The (001) face of orthorhombic perovskite zinc metagermanate (10.0 Å film) was studied in DFT (LDA) (remark: doubtful: it includes the strain energy of another functional's geometry), where its surface energy equals 1.8 J/m².

Within HSE12s+SOC, the (010) face of Ba2CaMoO6 (space group #12) (5.9 Å film) (remark: doubtful: it includes the strain energy of another functional's geometry) is found to have a surface energy of 0.9 J/m².

The (110) face of ordered Hf1.5Ti0.5Pd (space group #99) (4.6 Å film) was studied in MACE-MPA-0 (machine-learned potential), where its surface energy equals 1.6 J/m².

The (10-10) face of YPd2ZnGa2 (space group #164) (11.0 Å film) was studied in DFT (r2SCAN), where its surface energy equals 1.6 J/m².